Within r²SCAN, cubic MgCr₂Se₄ (Fd3̄m, cubic) (calculated at 600 K) is found to have a cubic force at classical thermal amplitudes (% of harmonic) of 24, a Γ_4ph as a percentage of Γ_total for heat-carrying phonons of 10 and a percentage contribution of tunneling to thermal conductivity of 4.
Within r²SCAN, orthorhombic BaMg₅Si₃ (Cmcm, orthorhombic) (calculated at 600 K) is found to have a cubic force at classical thermal amplitudes (% of harmonic) of 28, a Γ_4ph as a percentage of Γ_total for heat-carrying phonons of 14 and a percentage contribution of tunneling to thermal conductivity of 40.
HfTi2Ni3PdAs4 (Pm) (at 300 K) was studied in r²SCAN, where its cubic force at classical thermal amplitudes (% of harmonic) equals 18, its Γ_4ph as a percentage of Γ_total for heat-carrying phonons equals 3 and its percentage contribution of tunneling to thermal conductivity equals 3.
Within r²SCAN, monoclinic samarium oxymolybdate (calculated at 300 K) is found to have a cubic force at classical thermal amplitudes (% of harmonic) of 14, a Γ_4ph as a percentage of Γ_total for heat-carrying phonons of 5 and a percentage contribution of tunneling to thermal conductivity of 19.
Within r²SCAN+rVV10, hexagonal NaSrP (P6̄2m, hexagonal) (calculated at 600 K) is found to have a cubic force at classical thermal amplitudes (% of harmonic) of 25, a Γ_4ph as a percentage of Γ_total for heat-carrying phonons of 9 and a percentage contribution of tunneling to thermal conductivity of 15.
Within r²SCAN+U, hexagonal elpasolite Cs₂NaCrF₆ (calculated at 300 K) is found to have a cubic force at classical thermal amplitudes (% of harmonic) of 22, a Γ_4ph as a percentage of Γ_total for heat-carrying phonons of 13 and a percentage contribution of tunneling to thermal conductivity of 16.
Within r²SCAN+rVV10, trigonal CaMg₂SbAs (P3m1, trigonal) (calculated at 300 K) is found to have a cubic force at classical thermal amplitudes (% of harmonic) of 19, a Γ_4ph as a percentage of Γ_total for heat-carrying phonons of 5 and a percentage contribution of tunneling to thermal conductivity of 2.
Within r²SCAN, titanium aluminum carbide 312 MAX phase (calculated at 300 K) is found to have a cubic force at classical thermal amplitudes (% of harmonic) of 12, a Γ_4ph as a percentage of Γ_total for heat-carrying phonons of 8 and a percentage contribution of tunneling to thermal conductivity of 1.
Within r²SCAN, trigonal AgMgGaF₆ (P3̄1c, trigonal) (calculated at 300 K) is found to have a cubic force at classical thermal amplitudes (% of harmonic) of 20, a Γ_4ph as a percentage of Γ_total for heat-carrying phonons of 16 and a percentage contribution of tunneling to thermal conductivity of 16.
Within r²SCAN, monoclinic Be₂Sn₂As₃P (C2, monoclinic) (calculated at 300 K) is found to have a cubic force at classical thermal amplitudes (% of harmonic) of 16, a Γ_4ph as a percentage of Γ_total for heat-carrying phonons of 6 and a percentage contribution of tunneling to thermal conductivity of 0.00.
tetragonal MgCuAs (P4/nmm, tetragonal) (calculated at 300 K) was studied in r²SCAN, where its cubic force at classical thermal amplitudes (% of harmonic) equals 24, its Γ_4ph as a percentage of Γ_total for heat-carrying phonons equals 20 and its percentage contribution of tunneling to thermal conductivity equals 12.
tetragonal CuIn₄AlSe₈ (P4̄2m, tetragonal) (calculated at 600 K) was studied in r²SCAN+rVV10, where its cubic force at classical thermal amplitudes (% of harmonic) equals 28, its Γ_4ph as a percentage of Γ_total for heat-carrying phonons equals 29 and its percentage contribution of tunneling to thermal conductivity equals 11.
Within r²SCAN, hexagonal Ca₅Ir₃O₁₂ (P6̄2m, hexagonal) (calculated at 300 K) is found to have a cubic force at classical thermal amplitudes (% of harmonic) of 16, a Γ_4ph as a percentage of Γ_total for heat-carrying phonons of 8 and a percentage contribution of tunneling to thermal conductivity of 3.
Ca2HfSnO6 (P21/c) (at 300 K) was studied in r²SCAN, where its cubic force at classical thermal amplitudes (% of harmonic) equals 15, its Γ_4ph as a percentage of Γ_total for heat-carrying phonons equals 9 and its percentage contribution of tunneling to thermal conductivity equals 9.
Within r²SCAN+rVV10, monoclinic LaBi₃S₆ (P2₁/m, monoclinic) (calculated at 300 K) is found to have a cubic force at classical thermal amplitudes (% of harmonic) of 20, a Γ_4ph as a percentage of Γ_total for heat-carrying phonons of 9 and a percentage contribution of tunneling to thermal conductivity of 17.
Within r²SCAN, tetragonal Zn₅Al₂S₈ (I4̄m2, tetragonal) (calculated at 300 K) is found to have a cubic force at classical thermal amplitudes (% of harmonic) of 19, a Γ_4ph as a percentage of Γ_total for heat-carrying phonons of 8 and a percentage contribution of tunneling to thermal conductivity of 1.
CsCuS4 (P212121) (at 300 K) was studied in r²SCAN+rVV10, where its cubic force at classical thermal amplitudes (% of harmonic) equals 24, its Γ_4ph as a percentage of Γ_total for heat-carrying phonons equals 12 and its percentage contribution of tunneling to thermal conductivity equals 15.
trigonal MnSnTeO₆ (P3̄1c, trigonal) (calculated at 300 K) was studied in r²SCAN+U, where its cubic force at classical thermal amplitudes (% of harmonic) equals 13, its Γ_4ph as a percentage of Γ_total for heat-carrying phonons equals 6 and its percentage contribution of tunneling to thermal conductivity equals 3.
Within r²SCAN+rVV10, trigonal HfSeS (P3m1, trigonal) (calculated at 300 K) is found to have a cubic force at classical thermal amplitudes (% of harmonic) of 17, a Γ_4ph as a percentage of Γ_total for heat-carrying phonons of 7 and a percentage contribution of tunneling to thermal conductivity of 0.00.
hexagonal sodium diselenide (Na₂Se₂) (P6₃/mmc, hexagonal) (calculated at 300 K) was studied in r²SCAN+rVV10, where its cubic force at classical thermal amplitudes (% of harmonic) equals 28, its Γ_4ph as a percentage of Γ_total for heat-carrying phonons equals 13 and its percentage contribution of tunneling to thermal conductivity equals 9.
Within r²SCAN+rVV10, rhombohedral InSbTe₃ (R3m, rhombohedral) (calculated at 300 K) is found to have a cubic force at classical thermal amplitudes (% of harmonic) of 22, a Γ_4ph as a percentage of Γ_total for heat-carrying phonons of 12 and a percentage contribution of tunneling to thermal conductivity of 19.
W2Te3Se (Pm) (at 300 K) was studied in r²SCAN+rVV10, where its cubic force at classical thermal amplitudes (% of harmonic) equals 14, its Γ_4ph as a percentage of Γ_total for heat-carrying phonons equals 2 and its percentage contribution of tunneling to thermal conductivity equals 1.
MnThSe3 (Cmcm) (at 300 K) was studied in r²SCAN, where its cubic force at classical thermal amplitudes (% of harmonic) equals 18, its Γ_4ph as a percentage of Γ_total for heat-carrying phonons equals 16 and its percentage contribution of tunneling to thermal conductivity equals 20.
hexagonal aluminum diboride (AlB₂) (P6/mmm, hexagonal) (calculated at 300 K) was studied in r²SCAN, where its cubic force at classical thermal amplitudes (% of harmonic) equals 14, its Γ_4ph as a percentage of Γ_total for heat-carrying phonons equals 6 and its percentage contribution of tunneling to thermal conductivity equals 1.
Within r²SCAN+rVV10, triclinic GaPSe₂S₂ (P1, triclinic) (calculated at 600 K) is found to have a cubic force at classical thermal amplitudes (% of harmonic) of 22, a Γ_4ph as a percentage of Γ_total for heat-carrying phonons of 18 and a percentage contribution of tunneling to thermal conductivity of 3.
Cd4TeSeS2 (I-42m) (at 300 K) was studied in r²SCAN+rVV10, where its cubic force at classical thermal amplitudes (% of harmonic) equals 24, its Γ_4ph as a percentage of Γ_total for heat-carrying phonons equals 29 and its percentage contribution of tunneling to thermal conductivity equals 2.
Within r²SCAN+rVV10, orthorhombic ZrSnS₃ (Pnma, orthorhombic) (calculated at 300 K) is found to have a cubic force at classical thermal amplitudes (% of harmonic) of 18, a Γ_4ph as a percentage of Γ_total for heat-carrying phonons of 13 and a percentage contribution of tunneling to thermal conductivity of 8.
orthorhombic LaScS₃ (Pnma, orthorhombic) (calculated at 600 K) was studied in r²SCAN, where its cubic force at classical thermal amplitudes (% of harmonic) equals 23, its Γ_4ph as a percentage of Γ_total for heat-carrying phonons equals 13 and its percentage contribution of tunneling to thermal conductivity equals 30.
Within r²SCAN, orthorhombic KGd₂CuS₄ (Cmcm, orthorhombic) (calculated at 300 K) is found to have a cubic force at classical thermal amplitudes (% of harmonic) of 20, a Γ_4ph as a percentage of Γ_total for heat-carrying phonons of 13 and a percentage contribution of tunneling to thermal conductivity of 5.
tetragonal Zr₂RuPdBi₂ (I4̄2d, tetragonal) (calculated at 300 K) was studied in r²SCAN, where its cubic force at classical thermal amplitudes (% of harmonic) equals 14, its Γ_4ph as a percentage of Γ_total for heat-carrying phonons equals 3 and its percentage contribution of tunneling to thermal conductivity equals 2.
Within r²SCAN+rVV10, rhombohedral TlDyTe₂ (R3̄m, rhombohedral) (calculated at 300 K) is found to have a cubic force at classical thermal amplitudes (% of harmonic) of 22, a Γ_4ph as a percentage of Γ_total for heat-carrying phonons of 17 and a percentage contribution of tunneling to thermal conductivity of 6.
Within r²SCAN+rVV10, rhombohedral zirconium nitride bromide (ZrNBr) (R3̄m, rhombohedral) (calculated at 600 K) is found to have a cubic force at classical thermal amplitudes (% of harmonic) of 17, a Γ_4ph as a percentage of Γ_total for heat-carrying phonons of 10 and a percentage contribution of tunneling to thermal conductivity of 2.